Calculated properties

adsorbate-free Al(111), S atom (in F3S, which has no bond to the surface; bonded to 3 F) of reacted SF6 (split into F3S (with no bond to the surface) and 3 × F (on Al)), coverage 0.91 per nm² by r²SCAN ΔSCF on r²SCAN+rVV10 geometries (remark: not checked against measurements; other products may be lower; a charge-transfer final state, so the main line may lie higher) => core-level S 2p3/2 binding-energy shift (relative to S bonded to 6 F in gaseous SF6, after adding the adsorbate-free surface's work function) -9.51 eV, final-state (screening) part of the S 2p3/2 shift (relative to S bonded to 6 F in gaseous SF6, after adding the adsorbate-free surface's work function) -4.67 eV
hydroxyl-covered monoclinic HfO2(-111) with OH densities of 2.3 nm⁻² (terminal) and 2.3 nm⁻² (bridging), S atom (bonded to 3 F, and to O of the surface) of intact adsorbed SF4, coverage 0.76 per nm² by HSE06 ΔSCF on r²SCAN+rVV10 geometries (remark: not checked against measurements; partly dissociated, with a bond stretched by over 18%; at best metastable, as a reacted form is lower; less sure, as electrons probably drifted into a level that the hole pulls down) => core-level S 2p3/2 binding-energy shift (relative to S bonded to 4 F in gaseous SF4) -1.95 eV
adsorbate-free Co(0001), S atom (bonded to 3 Co of the surface) of reacted SOCl2 (split into S (on Co), O (on Co) and 2 × Cl (on Co)), coverage 1.19 per nm² by RPBE ΔSCF on r²SCAN+rVV10 geometries (remark: not checked against measurements; other products may be lower) => core-level S 2p3/2 binding-energy shift (relative to S bonded to O and 2 Cl in gaseous SOCl2, after adding the adsorbate-free surface's work function) -8.35 eV
AlN(0001) with a 3:4 ratio of adsorbed F to top-layer Al, S atom (bonded to H and C, and to Al of the surface; donating an H bond to F) of intact adsorbed EtSH, coverage 1.00 per nm² by HSE06 ΔSCF on r²SCAN+rVV10 geometries (remark: not checked against measurements; the slab has an unscreened polarization field; a bond of the surface opens) => core-level S 2p3/2 binding-energy shift (relative to S bonded to H and C in gaseous EtSH) 0.79 eV
bare 4H-SiC(11-20), S atom (in SH; bonded to H, and to Si of the surface) of reacted H2S (split into SH (on Si) and H (on C)), coverage 0.93 per nm² by PBEsol ΔSCF on r²SCAN+rVV10 geometries (remark: not checked against measurements; other products may be lower) => core-level S 2p3/2 binding-energy shift (relative to S bonded to 2 H in gaseous H2S) -3.03 eV
adsorbate-free W(110), S atom (bonded to 2 H, and to 2 W of the surface) of intact adsorbed H2S, coverage 0.88 per nm² by r²SCAN ΔSCF on r²SCAN+rVV10 geometries (remark: not checked against measurements; at best metastable, as a reacted form is lower) => core-level S 2p3/2 binding-energy shift (relative to S bonded to 2 H in gaseous H2S, after adding the adsorbate-free surface's work function) -0.97 eV, initial-state part of the S 2p3/2 shift (relative to S bonded to 2 H in gaseous H2S, after adding the adsorbate-free surface's work function) 2.87 eV, final-state (screening) part of the S 2p3/2 shift (relative to S bonded to 2 H in gaseous H2S, after adding the adsorbate-free surface's work function) -3.84 eV
structurally distorted (100)-oriented cubic TaN with a bare surface, S atom (bonded to H and C, and to Ta of the surface) of intact adsorbed BuSH, coverage 0.65 per nm² by PBEsol ΔSCF on r²SCAN+rVV10 geometries (remark: not checked against measurements; the thin slab distorts; the surface is metastable, as it has a lower form; the slab is probably too thin, so it may be 0.4 eV off) => core-level S 2p3/2 binding-energy shift (relative to S bonded to H and C in gaseous BuSH, after adding the adsorbate-free surface's work function) -1.21 eV